GGA-PBEsol gives ordered Mg0.5Zn0.5Hf in P4mm an energy of formation of -0.09 eV/atom.

GGA-PBEsol gives Cd4HgZnS6 in P3m1 an energy of formation of -0.58 eV/atom.

r2SCAN+rVV10 predicts that CdHg5S2Te4 in P3m1 has an energy of formation of -0.21 eV/atom.

r²SCAN predicts that Ba2MnZn2Sb2O2 in I4/mmm has an energy of formation of -1.44 eV/atom.